First-principles data

## TlMo(PO4)3 [R-3], (0001) surface
r²SCAN results
surface energy: 0.85 J/m2

## CaSnTe$_2$ [I4$_1$/amd], (1 0 5) facet
r2SCAN+rVV10 results
surface energy: 0.48 J/m2

## NaAgAu$_2$Hf$_2$O$_6$ [C2/m], (1 1 0) facet
r²SCAN results
surface energy: 0.85 J/m2

## Zn$_3$Ga$_{10}$GeAs$_{14}$ [C2], (1 1 $\bar{3}$) facet
r²SCAN results
surface energy: 0.73 J/m2

## KPt$_5$ [P6/mmm], (10$\bar{1}$0) facet
r²SCAN results
surface energy: 1.20 J/m2

## Mg2Ta2Mo3N8 [Cmcm], (113) surface
r²SCAN results
surface energy: 2.38 J/m2

## PdRuIr$_2$Te$_8$ [P$\bar{1}$], (1 0 0) facet
r2SCAN+rVV10 results
surface energy: 0.74 J/m2

## CaAgAsO$_4$ [Cmcm], (1 1 2) facet
r²SCAN results
surface energy: 0.64 J/m2

## LuSc2WRu4 [I4/mmm], (211) surface
r²SCAN results
surface energy: 2.30 J/m2

## Co2Ga2GeSb [R3m], (01-12) surface, no spin
r²SCAN results
surface energy: 0.97 J/m2

## Ru2ZnSn [Fm-3m], (110) surface
r2SCAN+rVV10 results
surface energy: 2.01 J/m2

## Sr2GaNbO6 [I4/m], (103) surface
r²SCAN results
surface energy: 1.31 J/m2

## Mo$_3$Ga$_3$Si$_2$As [C2], (1 3 $\bar{1}$) facet
r2SCAN+rVV10 results
surface energy: 2.03 J/m2

## Be2Ge2SbAs3 [C2], (012) surface
r²SCAN results
surface energy: 0.88 J/m2

## MgAl$_2$SiN$_4$ [Pmn2$_1$], (2 3 0) facet
r²SCAN results
surface energy: 2.24 J/m2

## Ba$_{12}$Zn$_{11}$PdZr$_2$S$_{28}$ [Fmm2], (1 1 3) facet
r²SCAN results
remark: perhaps lowered by a distortion
surface energy: 0.58 J/m2